Q: What does HSE06 give for InScLa2N (P4/mmm)?
A: The electronic density of states near the Fermi level (within about 0.4 eV) is 0.621 states/eV per atom and the Γ-point frequency of the computational cell's topmost phonon branch is 418.8 cm⁻¹.

Task: estimate the MS-B86bl result for Al4AgCuCo4 (Pm).
Answer: electronic density of states near the Fermi level (within about 0.4 eV) 0.575 states/eV per atom, spin polarisation in the vicinity of the Fermi level -28.19 % and maximum local spin moment 1.372 Bohr magnetons

Q: What does LDA give for SnAl3Ta2 (Fmmm)?
A: The electronic density of states near the Fermi level (within about 0.4 eV) is 0.430 states/eV per atom.

Task: estimate the LDA result for In2CdPt9 (P-3m1).
Answer: electronic density of states near the Fermi level (within about 0.4 eV) 0.726 states/eV per atom and mixing energy relative to Pt3In and Pt3Cd in the Pm-3m structure 0.077 meV per atom

Q: What does HSE06 give for ordered Ba0.5Sr0.5LaAu4 (Immm) (remark: doubtful: the cells may differ in a second way, such as a distortion that only some of them made, so their differences needn't come from the stated change)?
A: The electronic density of states near the Fermi level (within about 0.4 eV) is 0.479 states/eV per atom.

Q: What does r²SCAN+SOC give for IrCoRu2Mo2Si6 (Fmm2) (+3.6% shear, axes [010] and [001])?
A: The electronic density of states near the Fermi level (within about 0.4 eV) is 0.401 states/eV per atom, the energy relative to the unstrained structure is 2.177 meV per atom and the shear stress σs is 1.474 GPa.

Q: What does MS0 give for Fe2TlNaS4 (Cm) (remark: not the ground state; doubtful)?
A: The electronic density of states near the Fermi level (within about 0.4 eV) is 0.826 states/eV per atom.

Task: estimate the r2SCAN result for La3P2Te (Immm).
Answer: electronic density of states near the Fermi level (within about 0.4 eV) 0.346 states/eV per atom

Task: estimate the r²SCAN+D3(BJ) result for AuAg2Pd6Mg3 (C2/m).
Answer: electronic density of states near the Fermi level (within about 0.4 eV) 0.327 states/eV per atom and mixing energy relative to MgPd2Ag and MgPd2Au in the P4/mmm structure -0.909 meV per atom

As measured, MnPd (CuAuI type, P4/mmm) has an ordered moment of 4.4 μB (for Mn, 298 K, neutron diffraction).
Task: estimate the r²SCAN+SOC result for L10 MnPd (P4/mmm).
Answer: electronic density of states near the Fermi level (within about 0.4 eV) 0.326 states/eV per atom, maximum local spin moment 4.135 Bohr magnetons and largest orbital moment magnitude on any atom 0.005 Bohr magnetons

Task: estimate the HSE06 result for V3Hf3C2N4 (P3m1).
Answer: electronic density of states near the Fermi level (within about 0.4 eV) 0.332 states/eV per atom

Task: estimate the PBEsol result for Cu2MgO3 (Pmmn).
Answer: electronic density of states near the Fermi level (within about 0.4 eV) 0.353 states/eV per atom